At the r2SCAN+rVV10 level, GeAsSe (space group C2/m) shows a bulk modulus K of 27 GPa.